Simulation summary

Calculations on Zn2Al2Se3Te2 (P-3m1, trigonal) with DD-r²SCANH yield a theoretical direct gap E_g,dir of 1.810 eV.
With PET-OMat-S (machine-learned potential), we obtain for SrYAu2Ga2 (P-3m1, trigonal) (remark: without LO-TO splitting) a highest phonon wavenumber at q = 0 (without LO–TO splitting) of 175 1/cm.
Calculations on Rb2BiSbO4 (C2, monoclinic) with SevenNet-0 (machine-learned potential) yield a Hill shear modulus of 12.34 GPa, a VRH Young's modulus of 30.86 GPa, a highest Γ-point phonon frequency of the simulation cell of 570.9 1/cm, a mixing energy relative to RbSbO2 and RbBiO2 in the C2/c structure of 2.472 meV per atom, a ν_VRH of 0.250 and a longitudinal acoustic velocity (polycrystalline average) of 2.671 km/s.
With r2SCAN, we obtain for CdZnGeSe4 (I-4, tetragonal) (under uniaxial strain of +1.2% in the [100] direction) an elastic strain energy of 0.342 meV per atom and a uniaxial stress (+ tensile, − compressive) of 0.363 GPa.
With r2SCAN, we obtain for LuMgNO (P4/mmm, tetragonal) ((110) in-plane biaxial strain of +3%) a lowest zone-center optical phonon frequency (negative if imaginary) of -65.03 1/cm.
Calculations on MgAgAs-type TiPtGe (+2% axial strain along [111] at fixed cross-section) with r2SCAN yield a mean distance to the closest neighbouring atom of 2.587 Å, a shortest Ge–neighbor distance in the first coordination shell of 2.588 Å and a maximum first-shell Ge–neighbour separation r_max of 2.612 Å.
With HSE12, we obtain for Y3Sc2AlN6 (P4/mmm) (remark: without LO-TO splitting) a highest phonon wavenumber at q = 0 (without LO–TO splitting) of 808 1/cm.
With MS0, we obtain for Fe2PtPd (Cmmm, orthorhombic) a magnetization M of 1.7 Bohr magnetons per atom.
With LDA, we obtain for LaIrAl3 (I4mm, tetragonal) a ΔE_f of -0.7 eV/atom.
With MACE-MPA-0 (machine-learned potential), we obtain for ZrAgAl (I4mm, tetragonal) a K_0 of 105 GPa.
Calculations on Hf2AlN MAX phase with PBEsol yield an elastic constant C33 of 273.8 GPa, an elastic constant C44 of 130.0 GPa, a ν_VRH of 0.216, a longitudinal acoustic velocity (polycrystalline average) of 5.442 km/s, an isotropic aggregate V_S of 3.276 km/s and a Debye temperature from elastic constants of 433.4 K.
Calculations on Mg3Y (I4/mmm, tetragonal) with r2SCAN yield an electron-phonon resistivity at 300 K of 24 uOhm cm.